Computed values

formula, symmetry, method, volume [Å³ per atom]
Li4Ba3Cu2Ge2SiS12, C2, r²SCAN, 22.3